Q: What does r2SCAN+SOC give for A15 Cr3Rh ((001) plane strained biaxially by -0.5%)?
A: The electronic density of states near the Fermi level (within about 0.2 eV) is 1.476 states/eV per atom, the strain energy per atom is 1.024 meV atom⁻¹ and the mean in-plane stress σ_∥ (positive = tensile) is -2.705 GPa.

Task: estimate the SCAN result for Pd2CoNiGe2 (P-4m2).
Answer: electronic density of states near the Fermi level (within about 0.2 eV) 0.388 states/eV per atom

Q: What does PBEsol give for InBi (indium bismuthide) (I4/m)?
A: The electronic density of states near the Fermi level (within about 0.2 eV) is 0.522 states/eV per atom.

Task: estimate the PBEsol+SOC result for LuNiSi (I4_1md).
Answer: electronic density of states near the Fermi level (within about 0.2 eV) 0.651 states/eV per atom

Task: estimate the LDA result for GeZr2C2Sn (I-4m2).
Answer: electronic density of states near the Fermi level (within about 0.2 eV) 0.534 states/eV per atom

Task: estimate the PBEsol+SOC result for MoPdPt (Cmmm).
Answer: electronic density of states near the Fermi level (within about 0.2 eV) 0.781 states/eV per atom

Task: estimate the r2SCAN result for MnRhTe (F-43m).
Answer: electronic density of states near the Fermi level (within about 0.2 eV) 0.436 states/eV per atom, average v_F 5.563 10⁵ m/s, spin polarization near the Fermi level 64.47 %, Voigt–Reuss–Hill shear modulus 29.23 GPa, Young's modulus E in the Hill approximation 80.77 GPa and C11 145.3 GPa

Q: What does rev-vdW-DF2 give for Ag4Co (Ibam)?
A: The electronic density of states near the Fermi level (within about 0.2 eV) is 0.704 states/eV per atom, the spin polarization near the Fermi level is -57.97 % and the largest local magnetic moment (spin contribution) is 1.572 μB.

Task: estimate the r2SCAN result for Al5As2Sb3 (R-3m) (+2% uniaxial strain along [0001]).
Answer: electronic density of states near the Fermi level (within about 0.2 eV) 0.352 states/eV per atom, strain energy per atom 2.656 meV atom⁻¹ and axial stress under uniaxial loading (tensile positive) 1.915 GPa

Task: estimate the revTPSS result for MgCoIrSn (F-43m) ((110) plane strained biaxially by +3%).
Answer: electronic density of states near the Fermi level (within about 0.2 eV) 0.426 states/eV per atom, average v_F 5.192 10⁵ m/s, spin polarization near the Fermi level 34.56 % and largest local magnetic moment (spin contribution) 0.739 μB

Q: What does vdW-DF-cx give for PdIn (Pm-3m)?
A: The electronic density of states near the Fermi level (within about 0.2 eV) is 0.361 states/eV per atom and the average v_F is 9.730 10⁵ m/s.

Q: What does r2SCAN give for Rh3Zn2Sb (P-3m1) (under uniaxial strain of -2.4% in the [11-20] direction, other dimensions fixed)?
A: The electronic density of states near the Fermi level (within about 0.2 eV) is 0.486 states/eV per atom and the axial stress under uniaxial loading (tensile positive) is -7.251 GPa.